{"compound": "orthorhombic CdLaY", "space_group": "Cmcm, No. 63", "method": "r²SCAN", "average volume per atom [Å^3/atom]": 30.2}
{"compound": "Na5LiO6", "space_group": "Cm", "method": "r²SCAN+D3(BJ)", "electron band mass [mₑ]": 1.05}
{"compound": "monoclinic Ga4O7Sr", "space_group": "C2/c, No. 15", "system": "+1.6% [001] uniaxial strain", "method": "HSE06+BSE", "real part of the complex refractive index at 589 nm with excitonic effects": 1.876}
{"compound": "Hf3Rh6Zn2Ga", "space_group": "Immm", "system": "at 5 GPa", "method": "PBEsol", "average volume per atom [Å^3/atom]": 14.6}
{"compound": "MgZnSn2O6", "space_group": "R3", "method": "HSE06", "calculated E_gap [eV]": 3.92}
{"compound": "HfMo2O8", "space_group": "P-3m1", "system": "-2.4% biaxial strain in the (0001) plane", "method": "vdW-DF", "average volume per atom [Å^3/atom]": 16.5}
{"compound": "rhombohedral BeHgS2", "space_group": "R3m, No. 160", "method": "HSE06", "calculated E_gap [eV]": 1.90}
{"compound": "AgCuHgSnS4", "space_group": "I-4", "method": "r²SCAN", "lattice constant a [Å]": 5.737, "c lattice constant [Å]": 11.15, "ρ_calc [g/cm^3]": 5.604, "avg. NN distance rNN [Å]": 2.378, "d_min(Sn–first shell) [Å]": 2.439, "longest center-to-vertex distance in the Sn coordination polyhedron [Å]": 2.439}
{"compound": "tetragonal ordered Hf0.5Zr0.5GeO4", "space_group": "I-4m2, No. 119", "system": "(100) biaxial strain, ε = -0.8%", "method": "PET-MAD-S 1.6 (machine-learned potential)", "orientation-averaged phonon thermal conductivity at room temperature [W m⁻¹ K⁻¹]": 13.12, "κL perpendicular to c at room temperature [W m⁻¹ K⁻¹]": 12.15, "c-axis phonon thermal conductivity κph at room temperature [W m⁻¹ K⁻¹]": 15.06, "direction-averaged lattice contribution to the thermal conductivity at room temperature with every element isotopically pure [W m⁻¹ K⁻¹]": 13.26}
{"compound": "InGa3P2Bi2", "space_group": "Amm2", "method": "HSE06", "density of states N(E) averaged over approximately EF ± 0.4 eV [states/eV per atom]": 0.044}
{"compound": "NiPt2Ag3Bi6", "space_group": "R-3", "method": "WC", "remark": "doubtful: it includes the strain energy of another functional's geometry", "PtAgBi2–NiAgBi2 mixing energy (P-3m1 endmembers as reference) [meV per atom]": 1.633}
{"compound": "Li2Al2SSe3", "space_group": "C2", "method": "mTASK", "calculated E_gap [eV]": 5.26}
{"compound": "hexagonal MoNbSi", "space_group": "P-62m, No. 189", "method": "HSE06", "calculated E_gap [eV]": 0.00}
{"compound": "cubic cobalt digermanide", "space_group": "Fm-3m, No. 225", "method": "PBEsol", "density of states N(E) averaged over approximately EF ± 0.4 eV [states/eV per atom]": 0.517, "max. Γ phonon freq. (computed cell) [cm-1]": 247.2}
{"compound": "rhombohedral CaFNSr", "space_group": "R3m, No. 160", "method": "EV93", "electron band mass [mₑ]": 0.41}
{"compound": "tetragonal calcium thioaluminate", "space_group": "I422, No. 97", "method": "PBEsol+SOC", "lowest optical phonon frequency at Γ (imaginary shown as negative) [cm-1]": 75.16}